Simulation summary

When the (001) face of monoclinic Ni<sub>3</sub>Ga<sub>2</sub>Sb<sub>2</sub> (space group C2/m, #12) (d<sub>slab</sub> = 10.3 Å) is calculated with PBE, the work function is 4.11 eV.
We ran PBEsol on the (100) face of rutile-type RuO<sub>2</sub> (d<sub>slab</sub> = 11.2 Å) and found that its work function is 5.69 eV. As measured, RuO2 (tetragonal, P42/mnm) has a work function of 5.2 eV.
We ran PBE+D3(BJ) on a sheet of rhombohedral NbSSe (space group R3m, #160) (N = 3 layers) (remark: doubtful) and found that its work function is 5.87 eV.
We ran r2SCAN+rVV10 on a sheet of trigonal ScGe<sub>2</sub>SbS<sub>5</sub> (space group P3m1, #156) (N = 2 layers) (remark: doubtful) and found that its work function is 6.55 eV.
When a (0001) film of Ti (thickness ≈ 12 Å, Nb substituted for the outermost Ti) is calculated with AM05, the work function is 3.31 eV.
We ran r2SCAN on the (101) face of tetragonal CaFe<sub>2</sub>P<sub>2</sub> (space group I4/mmm, #139) (d<sub>slab</sub> = 7.1 Å) (remark: doubtful) and found that its work function is 4.68 eV.
We ran PBE on the (001) surface of C49 TiSi2 (space group Cmcm) (7.1 Å film) and found that its work function is 4.43 eV. Measurements on TiSi2 (Fddd) find a work function of 4 eV (approximate mid-value of reported values).
We ran PBE on the (100) face of tetragonal YMnAs<sub>2</sub> (space group P4/nmm, #129) (d<sub>slab</sub> = 7.7 Å) and found that its work function is 3.83 eV.
We ran optB88-vdW on the (001) surface of rock-salt ZrC (space group Fm-3m) (9.4 Å film) and found that its work function is 4.37 eV. Experiment gives ZrC (Fm-3m) a work function of 3.94 eV (thermionic emission).
When the (010) face of orthorhombic WP<sub>2</sub> (d<sub>slab</sub> = 16.7 Å) is calculated with PBE, the work function is 4.97 eV.
When the (10-10) surface of LiTlGe (space group P63mc) (7.8 Å film) is calculated with PBE, the work function is 3.11 eV.
We ran PBE+D3 on S-site I (6-fold site) in a sheet of Sb<sub>2</sub>S<sub>3</sub> (3.7% I-doped, at an in-plane biaxial strain of -0.5%) and found that its work function is 4.51 eV.
When the (101) surface of ThCr2Si2-type LaCo2P2 (space group I4/mmm) (10.6 Å film) is calculated with PBEsol, the work function is 4.50 eV.
We ran PBE on a (110) film of GaAs (about 10 Å thick, with N for the outermost As) and found that its work function is 4.74 eV.
We ran PBE on the (110) face of CsCl-type MgAu (d<sub>slab</sub> = 4.6 Å) and found that its work function is 3.62 eV.
When the (010) face of orthorhombic Hf<sub>3</sub>TiN<sub>2</sub> (space group Amm2, #38) (d<sub>slab</sub> = 15.0 Å) is calculated with revPBE, the work function is 2.95 eV.
When the (111) face of vacancy-ordered double perovskite Rb<sub>2</sub>WCl<sub>6</sub> (space group Fm-3m, #225) (d<sub>slab</sub> = 22.7 Å) is calculated with PBEsol, the work function is 3.98 eV.
We ran PBEsol on a (110) film of MgO (about 12 Å thick, with Cu for the outermost Mg) and found that its work function is 5.99 eV.
When the (001) face of orthorhombic NiSi (space group Pmmn, #59) (d<sub>slab</sub> = 18.7 Å) is calculated with PBEsol, the work function is 4.62 eV. Experiment gives NiSi (Pnma) a work function of 4.82 eV.
When the (010) face of orthorhombic TaWO<sub>4</sub> (space group Cmmm, #65) (d<sub>slab</sub> = 10.7 Å) is calculated with PBE, the work function is 4.56 eV.
When the (11-20) surface of PdAu (space group R-3m) (5.6 Å film) is calculated with rSCAN, the work function is 5.22 eV.
When the (001) face of monoclinic Ta<sub>3</sub>Ge<sub>4</sub>Si<sub>2</sub> (space group C2, #5) (d<sub>slab</sub> = 20.0 Å) is calculated with PBEsol, the work function is 4.37 eV.
When the (100) face of orthorhombic W<sub>3</sub>GeSi<sub>5</sub> (space group Fmm2, #42) (d<sub>slab</sub> = 9.1 Å) is calculated with PBEsol, the work function is 4.45 eV.
When a sheet of TaNbW<sub>2</sub>S<sub>8</sub> is calculated with PBEsol, the work function is 5.97 eV.